First-principles data

When MoOCl4 adsorbed on a full inhibitor layer of bis(dimethylamino)dimethylsilane (bound by SiMe2(NMe2)2 + H* → SiC4H12N* + C2H7N; 2.1 per nm²), less one molecule per cell, on amorphous SiO2 with 4.1×10¹⁴ OH/cm² (lateral cell area: 1.45 nm²) is calculated with transition-state theory on r²SCAN+rVV10 (remark: not checked against measurements; one patch of a glass that a learned potential made; the adsorbed precursor is ionized, so this holds only at about one per cell; the reference layer relaxed to a lower form; the slab has a lower form; with estimated vibrations), the k_B T² d ln k_des/dT for molecular desorption at 400 °C is 0.63 eV, the log₁₀ of the Arrhenius prefactor for desorption of the intact molecule, in s⁻¹, at 400 °C is 16.6, the log10 of the first-order rate constant for molecular desorption in s⁻¹ at 250 °C is 10.5, the log10 of the first-order rate constant for molecular desorption in s⁻¹ at 400 °C is 11.8 and the log10 of the first-order rate constant for molecular desorption in s⁻¹ at 550 °C is 12.7.